First-principles data

Formula	Case	Theory	Remark	E(+1/0) − E_v, 1L-WS2 [eV]	E(+1/-1) − E_v, 1L-WS2 [eV]
interstitial hydrogen close to the interface of a-HfO2 on 1L WS2	0.4 Å into monolayer WS2 from interface 2, bonded to 1 O in charge state +1 and to 1 Hf in charge state -1	HISS	one site in one model; one charge is only metastable; the same calculation in HSE06 missed its lab check	4.46	2.99